{"compound": "(110)-oriented CuSnSb₂ surface", "space_group": "I-42d", "system": "4.3 Å thick", "method": "PET-OMAD-S (machine-learned potential)", "specific surface energy [J m⁻²]": 0.4}
{"compound": "Nb2Rh", "space_group": "I4/mcm", "system": "(100) surface, 12.4 Å film", "method": "r²SCAN", "specific surface energy [J m⁻²]": 2.5}
{"compound": "Ga4NP3", "space_group": "P3m1", "system": "(11-20) surface, 7.4 Å film", "method": "PET-OMat-S (machine-learned potential)", "specific surface energy [J m⁻²]": 0.4}
{"compound": "Sc3Cu2", "space_group": "P4/mmm", "system": "(110) surface, 9.1 Å film", "method": "PBEsol", "specific surface energy [J m⁻²]": 1.3}
{"compound": "(010)-oriented Pd₃Au₄ surface", "space_group": "Immm", "system": "3.9 Å thick", "method": "optB88-vdW", "remark": "doubtful: it includes the strain energy of another functional's geometry", "specific surface energy [J m⁻²]": 1.5}
{"compound": "(110)-oriented NiGaO₃ surface", "space_group": "R-3", "system": "8.0 Å thick", "method": "PBEsol", "specific surface energy [J m⁻²]": 1.6}
{"compound": "(010)-oriented YIr₂B₂ surface", "space_group": "Fddd", "system": "4.6 Å thick", "method": "PBEsol", "specific surface energy [J m⁻²]": 2.1}
{"compound": "(100)-oriented Y₂AuSi₂ surface", "space_group": "P4/mbm", "system": "6.8 Å thick", "method": "BLYP", "remark": "doubtful: it includes the strain energy of another functional's geometry", "specific surface energy [J m⁻²]": 0.8}
{"compound": "(100)-oriented Zr₂AuGe₂ surface", "space_group": "P4/mbm", "system": "13.6 Å thick", "method": "r²SCAN+SOC", "remark": "doubtful: it includes the strain energy of another functional's geometry", "specific surface energy [J m⁻²]": 1.6}
{"compound": "(100)-oriented NpAsS surface", "space_group": "P4/nmm", "system": "3.8 Å thick", "method": "PET-OMat-S (machine-learned potential)", "specific surface energy [J m⁻²]": 0.8}
{"compound": "(110)-oriented CaYAuAg surface", "space_group": "F-43m", "system": "5.0 Å thick", "method": "PBEsol", "specific surface energy [J m⁻²]": 0.8}
{"compound": "Au3Sn2Sb", "space_group": "C2/c", "system": "(010) surface, 8.5 Å film", "method": "r²SCAN+D3(BJ)-ATM", "remark": "doubtful: it includes the strain energy of another functional's geometry", "specific surface energy [J m⁻²]": 0.8}
{"compound": "(11-20)-oriented BaHfAs₂ surface", "space_group": "R-3m", "system": "6.0 Å thick", "method": "PBEsol", "specific surface energy [J m⁻²]": 1.0}
{"compound": "(11-20)-oriented SrPtSb surface", "space_group": "P-6m2", "system": "4.5 Å thick", "method": "PET-MAD-S 1.6 (machine-learned potential)", "specific surface energy [J m⁻²]": 0.8}
{"compound": "Hf4RhIn", "space_group": "P4/mmm", "system": "(110) surface, 4.6 Å film", "method": "PET-OMat-S (machine-learned potential)", "specific surface energy [J m⁻²]": 1.5}
{"compound": "(0001)-oriented Pd₃In surface", "space_group": "P6₃/mmc", "system": "20.4 Å thick", "method": "HSE06", "remark": "doubtful: it includes the strain energy of another functional's geometry", "specific surface energy [J m⁻²]": 1.2}
{"compound": "(010)-oriented La₃In₂Ga₂ surface", "space_group": "C2/m", "system": "10.4 Å thick", "method": "r²SCAN+SOC", "specific surface energy [J m⁻²]": 1.0}
{"compound": "(100)-oriented BaZn₂AsSb surface", "space_group": "P4/nmm", "system": "9.7 Å thick", "method": "LDA", "specific surface energy [J m⁻²]": 0.6}
{"compound": "(100)-oriented Co₂NiCu surface", "space_group": "I-4m2", "system": "7.0 Å thick", "method": "r²SCAN", "remark": "doubtful: it includes the strain energy of another functional's geometry", "specific surface energy [J m⁻²]": 2.2}
{"compound": "(110)-oriented NbW₂Mo₄ surface", "space_group": "I4mm", "system": "11.1 Å thick", "method": "HISS", "remark": "doubtful: it includes the strain energy of another functional's geometry", "specific surface energy [J m⁻²]": 3.6}
{"compound": "Tl2CdGeS4", "space_group": "I-42m", "system": "(001) surface, 6.5 Å film", "method": "SevenNet-l3i5 (machine-learned potential)", "specific surface energy [J m⁻²]": 0.5}
{"compound": "(100)-oriented BaMg₂Si₂ surface", "space_group": "I4/mmm", "system": "9.2 Å thick", "method": "vdW-DF-cx", "remark": "doubtful: it includes the strain energy of another functional's geometry", "specific surface energy [J m⁻²]": 1.1}
{"compound": "(010)-oriented HfW₂RuO₈ surface", "space_group": "Cmm2", "system": "3.4 Å thick", "method": "r²SCAN", "specific surface energy [J m⁻²]": 1.1}
{"compound": "Mg3Bi2", "space_group": "R-3c", "system": "(0001) surface, 8.6 Å film", "method": "MS-PBEl", "remark": "doubtful: it includes the strain energy of another functional's geometry", "specific surface energy [J m⁻²]": 0.4}
{"compound": "(10-10)-oriented Mn₅Rh surface", "space_group": "P-62m", "system": "15.1 Å thick", "method": "SevenNet-0 (machine-learned potential)", "specific surface energy [J m⁻²]": 2.2}
{"compound": "(110)-oriented SrCa₂Zn₃ surface", "space_group": "P4/mmm", "system": "5.2 Å thick", "method": "r²SCAN+rVV10", "specific surface energy [J m⁻²]": 0.7}
{"compound": "Y2ZrSb3", "space_group": "I4/mmm", "system": "(001) surface, 9.0 Å film", "method": "LDA", "remark": "doubtful: it includes the strain energy of another functional's geometry", "specific surface energy [J m⁻²]": 0.8}
{"compound": "(010)-oriented cobalt phosphosulfide surface", "space_group": "P2₁/c", "system": "10.7 Å thick", "method": "SG4", "remark": "doubtful: it includes the strain energy of another functional's geometry", "specific surface energy [J m⁻²]": 1.7}
{"compound": "LiTlSe2", "space_group": "I-42d", "system": "(110) surface, 6.3 Å film", "method": "r²SCAN", "specific surface energy [J m⁻²]": 0.4}
{"compound": "(11-20)-oriented Co₂AgAl surface", "space_group": "P-6m2", "system": "4.0 Å thick", "method": "PBEsol", "specific surface energy [J m⁻²]": 1.8}
{"compound": "(010)-oriented LaCu₂F₆ surface", "space_group": "C2/m", "system": "4.1 Å thick", "method": "HISS", "remark": "doubtful: it includes the strain energy of another functional's geometry", "specific surface energy [J m⁻²]": 0.3}
{"compound": "(010)-oriented SrSbO₂Cl surface", "space_group": "P2₁/m", "system": "4.2 Å thick", "method": "r²SCAN+rVV10", "specific surface energy [J m⁻²]": 0.5}